Simulation summary

With r2SCAN, we obtain for Hf₆MnCo₅ (Cmmm, no. 65) a DOS(E_F) (with SOC) of 0.48 per eV per atom and a spin-orbit-corrected cohesive energy E_coh of 5.56 eV/atom.

Calculations on Zr₂MnIr (P4/mmm, no. 123) with r2SCAN yield a magnetization M of 0.00 Bohr magnetons per atom.

Calculations on Ba₂YCo₂F₁₁ (P3₂, no. 145) with r²SCAN+U yield a V/N of 14.5 Å^3/atom.

Calculations on HfZr₂Ni₃PdAs₄ (Pm, no. 6) with r2SCAN yield a closest Ni–As contact distance of 2.37 Å, a closest Pd–As contact distance of 2.48 Å, a closest Zr–As contact distance of 2.60 Å and a closest Hf–As contact distance of 2.73 Å.

With r²SCAN+U, we obtain for Mn₃OF₅ (P1, no. 1) a m_e* of 3.40 m0.

Calculations on K₃MgIn₃Br₈ (R-3m, no. 166) with r²SCAN+rVV10 shifted to the HSE06 gap yield an absorption threshold for vertical transitions at α = 1 μm⁻¹ of 3.70 eV, a computed excess of the optical onset over the energy gap of 0.08 eV, an absorption threshold for vertical transitions at α = 10 μm⁻¹ of 4.05 eV, a direct optical absorption coefficient α at λ = 589 nm of 0.00 per μm and a photovoltaic efficiency limit of a 0.5 μm film from direct optical transitions of 0.6 %.

Calculations on Hf₃Co (Imm2, no. 44) with r2SCAN yield a free-carrier plasma frequency of 3.27 eV, an rms band velocity at the Fermi level of 3.10 ×10⁵ m/s, an electrical resistivity times electron MFP of 16.1 ×10⁻¹⁶ Ω m², a lowest plasma frequency ω_p of 2.07 eV, a highest plasma frequency ω_p in any direction of 3.90 eV and a ρ_0λ along the best axis of 11.4 ×10⁻¹⁶ Ω m².

With r2SCAN, we obtain for Ti₂Ga₂Al (P4/m, no. 83) a PDOS(E_F) of titanium 3d orbitals per eV per atom of Ti of 1.07, a PDOS(E_F) of gallium 4s orbitals per eV per atom of Ga of 0.014, a PDOS(E_F) of gallium 4p orbitals per eV per atom of Ga of 0.14 and a PDOS(E_F) of aluminum 3p orbitals per eV per atom of Al of 0.17.

With r2SCAN, we obtain for La₂ScPt₃Al₄ (P-4m2, no. 115) a mean Bader charge on lanthanum atoms of 1.52 e, a mean Bader charge on scandium atoms of 1.37 e, a mean Bader charge on platinum atoms of -3.01 e and a mean Bader charge on aluminum atoms of 1.15 e.

Calculations on Sc₂PdB₆ (Pbam, no. 55) with r2SCAN yield a free-carrier plasma frequency of 2.59 eV, an rms band velocity at the Fermi level of 2.90 ×10⁵ m/s, an electrical resistivity times electron MFP of 22.8 ×10⁻¹⁶ Ω m², a lowest plasma frequency ω_p of 2.01 eV, a highest plasma frequency ω_p in any direction of 3.36 eV and a ρ_0λ along the best axis of 14.3 ×10⁻¹⁶ Ω m².

Calculations on Be₂CoCl₆ (C2/c, no. 15) with r²SCAN+U yield a hole band mass in a direction inclined at 4° to [100] of 3.8 m0, an effective mass of holes in the b direction of 3.9 m0 and a hole effective mass at 4 degrees from the direction perpendicular to the ab plane of 37 m0.

With r²SCAN+U+rVV10, we obtain for Cs₂NaCrI₆ (P-3m1, no. 164) a m_e* of 2.20 m0.

With HSE06, we obtain for CuGaAl₄Se₈ (P-42m, no. 111) a computed E_gap of 2.02 eV.

With r²SCAN+rVV10, we obtain for CsMgAuS₂ (Cmme, no. 67) a Pugh ratio (K/G) of 2.13, a longitudinal elastic wave velocity (v_l) of 2.94 km/s, a shear wave velocity of 1.58 km/s, a Debye-averaged speed of sound of 1.77 km/s, a Debye characteristic temperature of 176 K and a minimum lattice thermal conductivity κ_min of 0.38 W/m·K.

Calculations on FrPrSe4 (P4/nbm) with r²SCAN+rVV10 shifted to the HSE06 gap (remark: 4f levels left out) yield a computed excess of the optical onset over the energy gap of 0.91 eV, an absorption threshold for vertical transitions at α = 10 μm⁻¹ of 2.75 eV, a direct optical absorption coefficient α at λ = 589 nm of 0.00 per μm and a photovoltaic efficiency limit of a 0.5 μm film from direct optical transitions of 8.8 %.

Calculations on Ba₂CuMgFe₂F₁₄ (C2/c, no. 15) with r²SCAN+U yield a spacing between the uppermost valence band and the next one of like spin of 0.00 eV and an energy offset to the valence-band maximum of the other spin channel of 0.83 eV.